DFT results

According to DFT (PBEsol), V12Al3Ge in Pmmm has a DOS within ~0.4 eV of EF of 1.344 states/eV per atom.